Computed values

According to r2SCAN, the Al_Ru-N_i pair in Ru (P63/mmc) (periodic simulation cell of 96 sites) (remark: not checked against measurements; the interaction reaches far, so further shells and periodic images may matter) has an E_bind for the most energetically favourable geometry found (positive if bound) of 0.410 eV.

According to PBEsol on rescaled r2SCAN geometries, the Co_Cu-H_i pair in Cu (Fm-3m) (108-site supercell, pair separation 3.99 Å, 1 common host neighbor, H coordinated by 6 Cu) (remark: not checked against measurements) has a binding energy of the complex (positive if association is favoured) of 0.017 eV.